monoclinic Ti$_2$GeO$_6$ (#5)
functional: MACE-MPA-0+D3(BJ) (machine-learned potential)
lowest optical-branch frequency at the BZ center (negative for an imaginary mode): 91.78 cm^-1

zinc-blende AlP, -1.5% uniaxial strain along [110]
functional: DFT-PBEsol
static k value: 10.4
observed: unstrained AlP (zincblende, F-43m): static permittivity 9.8 (298 K)